Simulation summary

transition-state theory on r2SCAN+rVV10 run on bare RuAl(110), etch step CH3Cl(g) → CH3 (on 1 Al and 2 Ru) + Cl (on 2 Ru) (CH3Cl breaking its C-Cl bond), 1.00 nm² cell (remark: not checked against measurements; r2SCAN+rVV10's magnetism here may be an artefact) finished: log10 of the rate per empty site in s⁻¹ for gas-phase reactant at 1 Torr crossing the barrier at 250 °C = 4.1, log10 of the rate per empty site in s⁻¹ for gas-phase reactant at 1 Torr crossing the barrier at 600 °C = 4.1, log10 k (k in s⁻¹) at 25 °C, starting from the adsorbed state = 2.5, log10 k (k in s⁻¹) at 250 °C, starting from the adsorbed state = 7.4, log10 k (k in s⁻¹) at 600 °C, starting from the adsorbed state = 10.1